HSE06 hybrid DFT predicts that Sr2TiRuO6 (space group Fm-3m) (remark: doubtful: the cell and its end members may not have kept one structure) has an energy of mixing from SrTiO3 and SrRuO3 in the Pm-3m structure of -12.74 meV/atom.